At the MACE-MPA-0 (machine-learned potential) level, CuGd2O4 in I4/mmm (uniaxially strained by -2.4% along [100], zero transverse strain) shows an energy relative to the unstrained cell of 6.863 meV/atom and a uniaxial stress, positive in tension of -7.274 GPa.

At the r2SCAN level, ordered MgSi0.5Ge0.5O3 in P1 (+1.5% axial strain in the [001] direction) shows an energy relative to the unstrained cell of 0.811 meV/atom and a uniaxial stress, positive in tension of 1.471 GPa.